* clean W(110), H2O adsorbed on a full inhibitor layer of isopropanol (bound by iPrOH → C3H7O* + ½ H2; 4.0 per nm²), cell footprint 1.48 nm²: r²SCAN+rVV10 (remark: includes a rearrangement of the surface) shortest distance from the molecule's O to the surface's W 2.29 Å, shortest distance from the molecule's H to the surface's O 1.86 Å, Q_Bader(adsorbate) -0.02 e